DFT results

Formula, Space group, Case, Theory, Remark, Result
Ca₂YAu₂AgIn₃, Amm2, -, LDA, doubtful, density of states within about 0.2 eV of the Fermi energy 0.557 states/eV per atom
SnBr₂, P6₃/m, "neutral Sn_Br center (2-fold site), 36-atom cell", r2SCAN+rVV10, -, M_tot per cell 1 μB; largest local magnetic moment (spin contribution) 0.225 μB
Zr₃VIn₂C₂, P3m1, "P_C center (next to 3 V and 3 Zr), 1 in 8", AM05, doubtful: it includes the strain energy of another functional's geometry, substitution energy E_sub -0.35 eV
InAl₅Sb₆, Pm, "neutral V_Sb center (site 5 of 6), 24-atom cell", r2SCAN, doubtful, M_tot per cell 0.333 μB; largest local magnetic moment (spin contribution) 0.054 μB
Cu₂MnGaSe₄, I4̄2m, "neutral Ga_Mn center, 32-atom cell", HSE06, -, M_tot per cell 12 μB; largest local magnetic moment (spin contribution) 4.426 μB
SrAu₂Al₂, -, "(100) slab, about 9 Å thick (on the ordered crystal's own axes), with Ga for the outermost Al", PBEsol, -, nearest-neighbor distance averaged over all atoms 2.695 Å; distance between the outermost atomic planes 6.498 Å; nearest-neighbour separation between a substitutional atom and the host film 2.569 Å
(101̄0) La₃AuAl₃Si₂ surface, P6̄2m, 6.2 Å film, r2SCAN+SOC, -, density of states within about 0.2 eV of the Fermi energy 0.364 states/eV per atom
(010) Cd₃HgSeTe₃ surface, Cm, 9.1 Å film, HSE06, -, computed band-gap energy 1.85 eV
BaPdAg2, R-3m, "(11-20) surface, 9.3 Å film", HSE06, -, work function 3.25 eV
W₂As₃, C2/m, "Ir_W center (8-fold site), 1 in 12", BLYP, doubtful: it includes the strain energy of another functional's geometry, substitution energy E_sub 0.00 eV
WMoGeSi3, P4/mmm, "neutral Si vacancy (next to 1 Ge, 4 Mo, 4 Si and 1 W), 48-atom cell", r2SCAN, -, mean radial displacement of the defect's first coordination shell (positive outward) -0.019 Å; largest displacement of a host atom 0.163 Å
Ba₂LaTaO₆, R3̄, -, HSE06, -, computed largest energy gap near the Fermi level 5.189 eV; computed electronic gap between occupied and empty levels 5.189 eV